Q: What does r2SCAN meta-GGA give for HfVAl6 (P4/mmm)?
A: The mean density of states in a window of roughly ±0.2 eV centred on E_F is 0.273 states/eV per atom.

Q: What does r2SCAN meta-GGA give for PbGe2Si5 (R3m)?
A: The mean density of states in a window of roughly ±0.2 eV centred on E_F is 0.090 states/eV per atom.

Task: estimate the DFT-LDA result for zirconium tantalum silicide (ZrTaSi) (Imma, no. 74).
Answer: mean density of states in a window of roughly ±0.2 eV centred on E_F 0.701 states/eV per atom

Q: What does TM give for the Ta-Cu compound Ta3Cu (Pm-3n, no. 223)?
A: The mean density of states in a window of roughly ±0.2 eV centred on E_F is 1.380 states/eV per atom.

Task: estimate the r²SCAN+rVV10 result for sodium cobalt fluoride (NaCoF6) (R-3, no. 148) (with the lattice vectors of NaIrF6).
Answer: mean density of states in a window of roughly ±0.2 eV centred on E_F 0.634 states/eV per atom, spin polarization near the Fermi level -100 % and highest spin magnetic moment among all atomic sites 1.408 μB

Task: estimate the r2SCAN meta-GGA result for lanthanum zirconium oxide (La3ZrO) (Pm-3m, no. 221).
Answer: mean density of states in a window of roughly ±0.2 eV centred on E_F 0.945 states/eV per atom, intraband plasma frequency ω_p (isotropic average) 3.800 eV and product of resistivity and electron mean free path, averaged over directions 14.44 10⁻¹⁶ Ω m²

Q: What does r²SCAN+SOC give for HfNbMo2C4 (Cmmm)?
A: The mean density of states in a window of roughly ±0.2 eV centred on E_F is 0.397 states/eV per atom.

Q: What does r²SCAN+SOC give for ZrAuCu4 (F-43m) (+1.6% biaxial strain in the (111) plane)?
A: The mean density of states in a window of roughly ±0.2 eV centred on E_F is 0.535 states/eV per atom, the ΔE vs. the undeformed cell is 6.303 meV per atom and the average in-plane normal stress (+ tensile, − compressive) is 4.414 GPa.

Task: estimate the HSE12+SOC result for Cu3Au-type VIr3.
Answer: mean density of states in a window of roughly ±0.2 eV centred on E_F 0.303 states/eV per atom and mean Fermi velocity ⟨v_F⟩ 6.670 10⁵ m/s

Task: estimate the r²SCAN+D3(BJ)-ATM result for Y2C electride (R-3m) (-0.8% biaxial strain in the (0001) plane).
Answer: mean density of states in a window of roughly ±0.2 eV centred on E_F 0.763 states/eV per atom, mean Fermi velocity ⟨v_F⟩ 2.387 10⁵ m/s, ΔE vs. the undeformed cell 1.823 meV per atom and average in-plane normal stress (+ tensile, − compressive) -1.596 GPa

Task: estimate the GW (G₀W₀@PBE) result for B2 VRu (Pm-3m).
Answer: mean density of states in a window of roughly ±0.2 eV centred on E_F 1.646 states/eV per atom and mean Fermi velocity ⟨v_F⟩ 2.683 10⁵ m/s

Q: What does r2SCAN meta-GGA give for the Nb-Co-Cu compound Nb3Co4Cu (I4/mmm, no. 139) (with the lattice vectors of Nb3Ru4Cu)?
A: The mean density of states in a window of roughly ±0.2 eV centred on E_F is 1.055 states/eV per atom, the spin polarization near the Fermi level is 19.45 % and the highest spin magnetic moment among all atomic sites is 1.571 μB.